Computed values

elementary step CH3OH* → CH3* + OH* over Mo(110) at a PhEt precoverage of 1.7 per nm², 1.75 nm² cell, PhEt: ethylbenzene | r2SCAN+rVV10//rev-vdW-DF2 (remark: not checked against measurements; the search may have missed a lower arrangement of the layer) | reaction energy (each species adsorbed separately): -2.16 eV
the reaction CH3OH* → CH3* + OH* on Ru(0001) precovered with 1.3 dmbd per nm², 1.59 nm² cell, dmbd: 2,3-dimethylbutadiene | rev-vdW-DF2 (remark: not checked against measurements) | reaction energy (each species adsorbed separately): -0.85 eV
splitting of surface-bound SiF2N(CH3)2 into surface-bound N(CH3)2 and SiF2 on the Si-terminated (210) face of HfSi (b shortest, a longest) | rev-vdW-DF2 (remark: not checked against measurements) | reaction energy (each species adsorbed separately): 0.63 eV
splitting of surface-bound CH3C(CH2)NCHCH into surface-bound CH2C(CH2)NCHCH and one hydrogen adatom on the nickel/silicon-terminated (010) face of NiSi (b the shortest axis, c the longest) | r2SCAN+rVV10//rev-vdW-DF2 (remark: not checked against measurements) | reaction energy (each species adsorbed separately): -0.30 eV
reaction MoF6* + SiI3* → MoF5* + SiFI3* on the Si-terminated Mo5Si3(110) surface | rev-vdW-DF2 (remark: this method puts whole depositions too far uphill) | reaction energy (each species adsorbed separately): -0.24 eV
amorphous LaAlO3 network, reaction Al-O + H2 → Al-H + H-O of one molecule with one Al-O bond, at one 1.78 Å bond picked for a low transition state, with the attacked Al bonded to 4 O, and the leaving O to 3 Al and 1 La at angles of 91°, 92° and 175° to the bond | PBE0-D3(BJ) on r2SCAN+rVV10 geometries (remark: the same calculation in r2SCAN+rVV10 missed its lab check on reaction energies; a learned potential made the glass; other bonds change too; the search is unsure in glasses with a metal; the attacked bond doesn't fully break) | reaction energy (from the free gas and the empty glass, negative if favourable): 0.32 eV
the reaction Co(tmeda)Cl2* + Si* → Co(tmeda)Cl* + SiCl* on Si-terminated CoSi2(111), tmeda: tetramethylethylenediamine | rev-vdW-DF2 (remark: this method puts whole depositions too far uphill) | reaction energy (each species adsorbed separately): -0.83 eV
decomposition of SiHCH3* into SiCH3* and H* over Si/Ti-terminated TiSi2(131) in the C54 phase (lattice constants ordered a < b < c) | rev-vdW-DF2 (remark: not checked against measurements) | reaction energy (each species adsorbed separately): 0.08 eV
the reaction HCOOH* → CHOH* + O* on Ir(211) precovered with 1.6 acac per nm², 1.82 nm² cell, acac: acetylacetonate | RPBE//rev-vdW-DF2 (remark: not checked against measurements; the layer rearranges into a lower form than its reference; the layer has a lower arrangement that the search missed; the search may have missed a lower arrangement of the layer) | reaction energy (each species adsorbed separately): -0.61 eV
the reaction Al(acac)(CH3)* → Al(acac)* + CH3* on Al/Cu-terminated η2-CuAl(001) (axes b < c < a), acac: acetylacetonate | optB88-vdW//rev-vdW-DF2 (remark: this method puts whole depositions too far uphill) | reaction energy (each species adsorbed separately): 0.60 eV
the reaction HN(CH3)2* → N(CH3)2* + H* on Al-terminated NiAl(100) | rev-vdW-DF2 (remark: not checked against measurements) | reaction energy (each species adsorbed separately): -0.61 eV
the reaction H2* → 2 H* on Al/Co-terminated CoAl(110) precovered with 14.3 Al per nm², 0.91 nm² cell | rev-vdW-DF2 (remark: not checked against measurements; an adsorbed state may be short-lived) | reaction energy (each species adsorbed separately): -0.84 eV
chlorinated monoclinic HfO2(-111), with 9.2 Cl per nm², ligand transfer Cl* + HI → I* + HCl, which hands I to a top Hf atom (originally bonded to 4 O and 3 Cl), 1.31 nm² cell | rev-vdW-DF2//r2SCAN+rVV10 (remark: not checked against measurements; a far lower form of the product probably exists; includes the strain of a crowded layer) | reaction energy (from the separated reactants to the adsorbed products, before desorption): 0.93 eV
LaF3 (0001) surface, ligand transfer F* + AlH(CH3)2 → H* + AlF(CH3)2, which hands H to a top La atom (originally bonded to 9 F), 1.33 nm² cell | ωB97M-V//r2SCAN+rVV10 (remark: not checked against measurements; other bonds change too) | reaction energy (from the separated reactants to the separated products): 0.51 eV | reaction energy (from the separated reactants to the adsorbed products, before desorption): -1.25 eV | desorption energy of the gaseous product: 1.76 eV
loss of one H atom from adsorbed AlH2F to the Al/Ru-terminated RuAl(110) surface, leaving AlHF* and H* | RPBE//rev-vdW-DF2 (remark: this method puts whole depositions too far uphill) | reaction energy (each species adsorbed separately): 0.07 eV
the reaction W(C6H6)2* + O* → W(C6H6)* + cyclo[CH(O)CHCHCHCHCH]* on W(110) | rev-vdW-DF2 (remark: this method puts whole depositions too far uphill; an adsorbate's ring lies on the surface, and has nearly left its metal) | reaction energy (each species adsorbed separately): -2.50 eV